thermal ALD growth of NiSi on Ni,Si-terminated NiSi (010) (b < a < c) with Ni(CH₂CHCH₂)₂ as the first reactant and SiH₃CH₃ as the second, doses: 10 Pa for 2 s then 100 Pa for 10 s, with 5 s purges; a mean-field microkinetic model on r2SCAN+rVV10//rev-vdW-DF2 (worse than guessing on published processes) (remark: this model missed its lab check; growth from the precursor alone may be false; the precursor already loosens a ligand as it lands; the model has no sink for the precursor's carbon, so any that stays limits growth; saturation is unsure, as dense layers rebuild the surface; self-limited growth, with solid C favoured; not yet steady); net areal density of Ni atoms added per cycle at 100 °C 0.15 atoms/nm²; net areal density of Si atoms added per cycle at 100 °C 0.12 atoms/nm²
wurtzite BeO [P63mc, #186], silver incorporated on the beryllium sublattice; r2SCAN with HSE06 band edges (remark: such peaks were too low in GaN; this method missed its lab check on levels); free-to-bound emission peak (radiative electron capture, initial q = 0) 5.33 eV